r2SCAN+rVV10 gives C$_{11}$H$_9$ClN$_2$O$_2$ [P$\bar{1}$, no. 2] an E(VB) − E(VB−1) of 0.01 eV.

hybrid DFT (HSE06) predicts that Sc$_3$MoO$_7$ [C222$_1$, no. 20] has a calculated direct band gap of 1.60 eV.

r2SCAN+rVV10 predicts that C$_6$H$_{13}$NO$_3$ [P$\bar{1}$, no. 2] has an elastic modulus c$_{24}$ of -1.4 GPa, an elastic modulus c$_{25}$ of 1.5 GPa, an elastic modulus c$_{26}$ of -1.1 GPa, an elastic modulus c$_{34}$ of -1.7 GPa, an elastic modulus c$_{35}$ of -0.2 GPa and an elastic modulus c$_{36}$ of -0.4 GPa.

DFT (r2SCAN) gives PtF$_3$ [R$\bar{3}$, no. 148] a shear elastic modulus of 17.5 GPa, a Young's modulus of 46.2 GPa, a Poisson ratio (ν) of 0.32, a density of 7.83 g/cc, a bulk modulus of 41.6 GPa and a universal anisotropy index (5G_V/G$_R$ + K$_V$/K$_R$ − 6) of 3.9.

r2SCAN+rVV10 predicts that K$_2$HgBr$_2$Cl$_2$ [Pbam, no. 55] has a formation energy of -1.54 eV per atom.

r2SCAN+rVV10 shifted to the HSE06 gap predicts that C$_7$H$_6$BNO$_2$ [Fdd2, no. 43] has a n(0) of 1.82, a high-frequency relative permittivity of 3.32, a n at 589 nm of 1.88, a long-wavelength Δn of 0.337, a birefringence value (Δn) at λ = 589 nm of 0.400 and an Abbe value of 18.

hybrid DFT (HSE06) predicts that Cs$_2$Cu$_2$ThSe$_4$ [C2/m, no. 12] has a calculated bandgap of 1.61 eV.

DFT (r2SCAN) predicts that Rb$_4$Hg$_3$F$_{10}$ [I4/mmm, no. 139] has a distance between the nearest mercury and fluorine atoms of 2.24 Å and a distance between the nearest rubidium and fluorine atoms of 2.70 Å.

r2SCAN+U gives FeSb3(PO4)6 [R3] an electron band mass of 18.00 mₑ.

r2SCAN+rVV10 shifted to the HSE06 gap gives CsReH$_2$Cl$_8$ [P$\bar{1}$, no. 2] a RI at 589 nm (vibration direction 15° from b) of 1.65, a refractive index for 589 nm light polarised at an angle of 12° to the a-axis of 2.07 and a refractive index n for 589 nm light polarised at 42° to the c axis of 2.19.

DFT (r2SCAN) gives Y$_4$AsPSe$_2$ [P2/m, no. 10] a spectral width of the hyperbolic regime of 0.00 eV and an interband ε$_2$ averaged over 800–2500 nm of 3.7.

r2SCAN+rVV10 gives Al$_2$Te$_2$Se [Imm2, no. 44] a hole effective mass along the a axis of 0.41 mₑ, a hole effective mass along [001] of 1.6 mₑ and a m*$_h$,b of 19 mₑ.

r2SCAN+rVV10 predicts that MgIn$_2$Se$_4$ [R$\bar{3}$m, no. 166] has an electron band mass of 0.15 mₑ.

DFT (r2SCAN) predicts that LuRh$_3$C [Pm$\bar{3}$m, no. 221] has a Lu 5d PDOS per atom integrated over occupied states of 1.9, an occupied Lu 5d band centre relative to E$_F$ of -3.35 eV, a Lu 4f PDOS per atom integrated over occupied states of 14, an occupied Lu 4f band centre relative to E$_F$ of -4.71 eV, a Rh 4d PDOS per atom integrated over occupied states of 8.1 and an occupied Rh 4d band centre relative to E$_F$ of -3.02 eV.

DFT (r2SCAN) predicts that Hf$_3$ZrGe$_2$ [Fmm2, no. 42] has a real part of the dielectric constant at a wavelength of 633 nm of 4.8 and an ε″(633 nm) of 15.

DFT (r2SCAN) gives Ca$_3$HfZr$_2$As$_6$ [C2/m, no. 12] a density of states at the Fermi level of 0.12 per eV per atom.